First-principles data

DD-r²SCAN + one-dimensional multiphonon theory with HSE06 coupling predicts that substitutional Si on the N site (Si_{N}) in gallium nitride (μ_tot(q = +2) = 1 μB, μ_tot(q = +1) = 2 μB, q = +2 in a metastable atomic configuration) (remark: one charge is never the lowest (negative U); the same atoms are lower as another defect; the carrier changes its orbital on the way; from an extrapolated curve; other routes probably dominate; such values missed their lab check badly, and real capture can be far faster) has a direct multiphonon hole capture cross-section at 300 K, charge state +1 of 1.7e-19 cm².
DD-r²SCAN + one-dimensional multiphonon theory with HSE06 coupling predicts that substitutional Be on the Hf site (Be_{Hf}) in monoclinic hafnium oxide (P2_1/c, No. 14) (μ_tot(q = 0) = 0 μB, μ_tot(q = -1) = 1 μB, q = -1 in a metastable atomic configuration) (remark: it has rearranged away from the named sites; the same atoms are lower as another defect; one charge is never the lowest (negative U); the carrier changes its orbital on the way; one vibration describes it poorly; the host also self-traps holes; other routes probably dominate; such values missed their lab check badly, and real capture can be far faster) has a direct multiphonon hole capture cross-section at 300 K, charge state -1 of 7.8e-24 cm².
DD-r²SCAN + one-dimensional multiphonon theory with HSE06 coupling predicts that an Au–F defect pair (Au_{Si}–F_{i}) in silicon (spin-polarized, total moment 2 μB at charge state 0 and 1 μB at charge state -1) (remark: it has rearranged away from the named sites; the spin is unsure; one vibration describes it poorly; such values missed their lab check badly, and real capture can be far faster) has an electron capture cross-section σn at 300 K via direct multiphonon emission, defect charge q = 0 before capture of 3.6e-15 cm².
HISS + one-dimensional multiphonon theory with HSE06 coupling gives substitutional Rh on the Ga site (Rh_{Ga}) in monoclinic IGZO (P2/m, No. 10) (ordered cation arrangement, net magnetization 2 μB (q = 0), 1 μB (q = -1)) (remark: other routes probably dominate; such values missed their lab check badly, and real capture can be far faster) an electron capture cross-section σn at 300 K via direct multiphonon emission, defect charge q = 0 before capture of 5.8e-18 cm².